{"formula": "gas-phase abstraction Ir(Me-amd)(CO)2 + H → Ir(CH3NC(CH2)NCH3)(CO)2 + H2", "case": "Me-amd: N,N'-dimethylacetamidinate", "xc": "transition-state theory with Eckart tunneling on PW6B95-D3(BJ)//ωB97X-D3(BJ)", "remark": "not checked against measurements; the pair may be trapped as a complex", "log10 of the rate constant in cm³ molecule⁻¹ s⁻¹ (100 °C, high-pressure limit)": -14.1, "log10 of the rate constant in cm³ molecule⁻¹ s⁻¹ (200 °C, high-pressure limit)": -13.5, "log10 of the rate constant in cm³ molecule⁻¹ s⁻¹ (300 °C, high-pressure limit)": -13.1, "log10 of the rate constant in cm³ molecule⁻¹ s⁻¹ (400 °C, high-pressure limit)": -12.7}
{"formula": "cubic Y2O3", "sg": "Ia-3", "case": "Si on Y's site next to Si on Y's site, charge +2, C1 symmetry, local vibrational mode: the 2nd highest of 8", "xc": "RPBE at r2SCAN's lattice", "remark": "its lab check passed, but had no case like this", "harmonic wavenumber [cm-1]": 797}
{"formula": "reaction Rh(C2H4)2(acac)* → Rh(C2H4)(acac)* + C2H4* on Rh(211) precovered with 7.9 NH per nm²", "case": "1.78 nm² cell, acac: acetylacetonate", "xc": "optB88-vdW//rev-vdW-DF2", "remark": "the same calculation in rev-vdW-DF2 missed its lab check on clean surfaces' barriers; a lower path, on which other bonds change too, may exist", "activation barrier from the adsorbed reactant [eV]": 1.69, "energy of the transition state relative to the gas-phase reactant [eV]": 0.23}
{"formula": "α-alumina", "case": "carbon substituting for aluminum next to chlorine substituting for oxygen, charge-state-specific ground-state geometry", "xc": "DD-r2SCAN", "remark": "the supercell may bias an open shell's anisotropy; not checked against measurements", "slope of the formation energy with tensile biaxial strain in the (001) plane (charge +1, Fermi level at the valence band top) [meV/%]": -230, "slope of the formation energy with tensile strain under uniaxial stress along [100] (charge +1, Fermi level at the valence band top, minimum over orientations) [meV/%]": -130, "slope of the formation energy with tensile strain under uniaxial stress along [100] (charge +1, Fermi level at the valence band top, maximum over orientations) [meV/%]": -32}
{"formula": "BiSbTe3", "sg": "P2/m", "case": "interstitial Ta, an ordered alloy", "xc": "r2SCAN+rVV10 with HSE06 band edges", "remark": "an unsure finite-size correction; a lower state may be missing; a charge may not be stable; this method missed its lab check on levels", "zero phonon line (hole capture at charge +2) [eV]": 0.36, "relaxation energy (hole capture at charge +2) [eV]": 0.10, "emission width at 300 K (hole capture at charge +2) [eV]": 0.17}
{"formula": "Cl-covered Si0.5Ge0.5(100) surface (2×1, 1 Cl on each dimer atom)", "case": "etch step H(g) → H (on the site's neighbour Si), with none of the surface's bonds parted (the first reaction of H• near the Si-Si back bond of (*Si)2SiCl2; once the site has reacted with 1 Cl2), near the site: one Si that starts bonded to Si at 2.33, Si at 2.35, Si at 2.35 and Ge at 2.41 Å, 1.22 nm² cell", "xc": "HSE06-D3(BJ)//r2SCAN+rVV10 with a CCSD(T) cluster correction", "remark": "not checked against measurements; includes the strain of a crowded layer; one random arrangement of the alloy", "adsorption energy before reaction (negative if bound) [eV]": -0.02}
{"formula": "CH2C(C)O adsorbed on Al/Cu-terminated η2-CuAl(001) (axes b < c < a)", "xc": "RPBE//rev-vdW-DF2", "remark": "the same calculation in rev-vdW-DF2 missed its lab check", "formation energy (against CH4(g), H2O(g) and H2(g)) [eV]": 4.12}
{"formula": "H-terminated diamond(111), with one H on each top C atom", "case": "ordered monolayer of the alkene C14H28 (C-H* + R-CH=CH2 → C-CH2CH2R*, R = dodecyl)", "xc": "BEEF-vdW on rev-vdW-DF2 geometries", "remark": "this kind of calculation missed its lab check", "packing density with the lowest energy per molecule (out of 3.65, 4.56 and 5.21) [molecules/nm²]": 5.21}